DFT results

At the scalar-relativistic LDA level, a free pair of neutral silicon and lanthanum atoms (lowest electronic state obtained, classical binary collision, repulsive part of the potential only, energy in the centre-of-mass frame) (remark: not checked against measurements) shows a momentum-transport cross section for collisions at 100 eV of 4.47 Å², a momentum-transport cross section for collisions at 300 eV of 2.58 Å², a momentum-transport cross section for collisions at 1000 eV of 1.26 Å² and a momentum-transport cross section for collisions at 3000 eV of 0.604 Å².
According to DD-PBE0 on HSE06 geometries, a nearest-neighbor Ga_Si–In_Si pair in diamond cubic silicon (charge -1, spin 1/2, about C3v symmetry, nucleus: Si with 4 Si at 2.34 to 2.36 Å, 6.19 Å from the atom with the most spin, mean of 3 alike) (remark: the isotropic part lacks core polarization) has an isotropic ²⁹Si hyperfine parameter A_iso of -13.4 MHz and a ²⁹Si anisotropic hyperfine parameter b (with A∥ = a + 2b) of -3.13 MHz.
According to PBE0-D3(BJ)//ωB97X-D3(BJ), the gas-phase dissociative ionization e⁻ + Si(NEt2) → Si⁺ + NEt2 + 2 e⁻ (remark: not checked against measurements) has an E_th (thermochemical, 0 K) of 12.00 eV.
According to DFT-PBEsol, ZrO2, tetragonal, S.G. P42/nmc, cation sites 6.25% La and 6.25% Ta (fully relaxed, single Zr28La2Ta2O64 SQS) (remark: not checked against measurements) has a minimum pseudocubic lattice parameter of 5.098 Å, a middle pseudocubic lattice parameter of 5.115 Å and a maximum pseudocubic lattice parameter of 5.207 Å.
At the DFT-PBEsol level, PdBi in P63/mmc (remark: not checked against measurements) shows a combined area of the spin-up and spin-down Fermi surfaces of 31.2 Å⁻², a Fermi velocity averaged over the Fermi surface of 9.88 ×10⁵ m/s and a N(E_F) of 0.493 states/(eV atom).
According to ωB97M-V/C-PCM//B3LYP-D4, the aqueous cleavage of the Ge-H bond of Ge(GeH3)(OH)2-H (a cluster model of germanium) by water (3 further explicit waters, in pure water, an alternative to the lowest path found, direct path with no adduct) (remark: this method missed its lab check; ωB97M-V's barriers for Ge and SiGe are far above those from measured etch rates) has an activation free energy at 25 °C (largest rise from the reactants or any earlier minimum) of 152.9 kJ mol⁻¹.
At the harmonic transition-state theory on RPBE//rev-vdW-DF2 level, the surface reaction ZnF2_ads → ZnF_ads + F_ads on single-crystal W(110) (remark: no saddle, as the path falls straight to the products) shows a base-10 logarithm of the per-site reverse rate constant in s⁻¹ at 300 °C and unit coverages of 9.3 and a base-10 logarithm of the reactive sticking coefficient at 300 °C of 0.0.
According to HISS, an O vacancy in amorphous In-Ga-Zn oxide (In:Ga:Zn = 2:3:1) (mean over sites) (remark: a learned potential made the glass; not checked against measurements; in r2SCAN it would probably ionise first at most sites; a larger cell would probably lower r2SCAN's barrier at most sites) has a lowest vacancy hopping barrier for a single hop in the 0 charge state of 2.23 eV.